Computed values

When chromium in an interstitial position in Ti5Si3 (pentatitanium trisilicide) (P63/mcm) is calculated with r²SCAN, the magnetic moment of Cr is 2.37 μB, the relaxation volume is 12.6 Å³ and the shortest Cr-Ti distance is 2.19 Å.

When vacancy-mediated migration of chromium in Ti2CN (I41/amd) (ordered compound, not a random alloy, X_Ti–V_Ti pair (X = migrating atom)) is calculated with RPBE on r2SCAN geometries, the magnetic moment of Cr (at the transition state) is 1.16 μB.

We ran PBEsol on r2SCAN geometries on vacancy-mediated migration of chromium in Os (osmium) (P63/mmc) (substituting for Os, as a complex with a vacant Os site) and found that its magnetic moment of Cr (in the lowest state) is 0 μB.

We ran PBEsol on r2SCAN geometries on Cr on Ta's site in TaN (P-6m2) and found that its magnetic moment of Cr is 0.93 μB.